Within r2SCAN+rVV10, SbSeI in Pnma is found to have a field gradient Vzz (Sb) of -18.1 ×10²¹ V/m², a field gradient's asymmetry (Sb) of 0.09, a quadrupole coupling size (Sb) of 237 MHz, a highest NQR line (Sb) of 71.1 MHz, a field gradient Vzz (Se) of 14.0 ×10²¹ V/m² and a field gradient's asymmetry (Se) of 0.78.
GdY₃(PO₄)₄ in Cm was studied in r2SCAN, where its field gradient Vzz (Gd) equals -5.43 ×10²¹ V/m², its field gradient's asymmetry (Gd) equals 0.29, its quadrupole coupling size (Gd) equals 167 MHz and its highest NQR line (Gd) equals 84.5 MHz.